{"formula": "TiFe2K2O6", "sg": "C2221", "xc": "HSE06 hybrid DFT", "formation energy [eV per atom]": -2.12}
{"formula": "Zr4Sb3(110) surface", "sg": "I-43d", "xc": "r2SCAN meta-GGA", "work function [eV]": 3.22}
{"formula": "Ca3ZrO5", "sg": "P3", "xc": "r2SCAN meta-GGA", "formation energy [eV per atom]": -3.34}
{"formula": "Cu2TiO6Se", "sg": "C2/m", "xc": "r2SCAN+rVV10", "formation energy [eV per atom]": -1.55}
{"formula": "BiIrO3", "sg": "Pnma", "xc": "r2SCAN+rVV10", "net magnetic moment [μB per atom]": 0.00}
{"formula": "VNbO5", "sg": "Pc", "xc": "r2SCAN meta-GGA", "density [g/cm³]": 4.50, "energy above competing phases [meV/atom]": 124, "cohesive energy [eV/atom]": 6.21}
{"formula": "ZrFe2Cu", "sg": "R3m", "xc": "r2SCAN meta-GGA", "volume [Å³ per atom]": 14.1}
{"formula": "GeRu2O6", "sg": "P-421m", "xc": "r2SCAN meta-GGA", "density [g/cm³]": 6.74, "energy above competing phases [meV/atom]": 8, "cohesive energy [eV/atom]": 5.12}
{"formula": "Pd6NiB", "sg": "R-3", "xc": "r2SCAN meta-GGA", "remark": "the magnetic order is undecided", "largest atomic moment [μB]": 1.10, "magnetisation [T]": 0.13, "size of the spin polarisation at Fermi level [%]": 40, "lead of parallel spins over the best other order [meV per magnetic atom]": 4}
{"formula": "HfN", "sg": "R-3m", "xc": "r2SCAN, quasi-harmonic to first order", "mean linear thermal expansion at 300 K by r2SCAN [10⁻⁶/K]": 6.4, "mean linear thermal expansion from 300 to 1000 K by r2SCAN [10⁻⁶/K]": 7.6, "mean Grüneisen parameter at 300 K by r2SCAN": 1.83, "thermal pressure coefficient at 300 K by r2SCAN [MPa/K]": 5.18, "lab value": "HfN (cubic B1, Fm-3m): linear thermal expansion coefficient 6.9 10⁻⁶/K (273 to 1273 K)"}
{"formula": "CoRuO5B", "sg": "P21/c", "xc": "r2SCAN+U", "formation energy [eV per atom]": -1.62}
{"formula": "ScTiO3", "sg": "R-3", "xc": "r2SCAN+U", "calculated band gap [eV]": 1.42}
{"formula": "Lu4C3", "sg": "I-43d", "xc": "the learned potential PET-MAD, at its own relaxed structure and not DFT's", "volume in a learned potential, at its own relaxed structure [Å³ per atom]": 15.10, "formation energy in a learned potential, at its own relaxed structures [eV per atom]": -0.517, "energy above rivals in a learned potential, at its own relaxed structures [meV per atom]": -27}
{"formula": "GaSn2Sb", "sg": "R3m", "xc": "r2SCAN+rVV10", "bulk modulus [GPa]": 48}
{"formula": "NaLiLu2N8O24(001) surface", "sg": "P1", "xc": "r2SCAN meta-GGA", "surface energy [J/m²]": 0.14}
{"formula": "Cs2Na2Tc2O11P2", "sg": "P63/m", "xc": "HSE06 hybrid DFT", "volume [Å³ per atom]": 16.4}
{"formula": "Ba3NaGe5", "sg": "Fdd2", "xc": "HSE06 hybrid DFT", "calculated band gap [eV]": 0.00}
{"formula": "MoCoNi2O6", "sg": "Pna21", "xc": "r2SCAN+U", "volume [Å³ per atom]": 10.8}
{"formula": "GaInNi2O5", "sg": "Pbam", "xc": "r2SCAN+U", "largest atomic moment [μB]": 1.69, "magnetisation [T]": 0.00, "lead of parallel spins over the best other order [meV per magnetic atom]": -5}
{"formula": "Al2ZnGeSe6", "sg": "C2", "xc": "r2SCAN+rVV10", "formation energy [eV per atom]": -0.76}
{"formula": "NiBi2O5", "sg": "P21/c", "xc": "r2SCAN+U+rVV10", "density [g/cm³]": 9.00, "energy above competing phases [meV/atom]": 57}
{"formula": "Ni6Co2Mn6MoO24", "sg": "P-3", "xc": "HSE06 hybrid DFT", "volume [Å³ per atom]": 9.3}
{"formula": "V3Mg4O7", "sg": "C2/m", "xc": "r2SCAN+U", "formation energy [eV per atom]": -2.66}
{"formula": "Ru3MnSi4", "sg": "R3", "xc": "PBEsol+DMFT at 600 K with a fixed double counting, paramagnetic", "paramagnet's gap by DMFT [eV]": 0.0, "instantaneous local moment by DMFT [μB]": 3.18, "lasting local moment by DMFT [μB]": 2.89}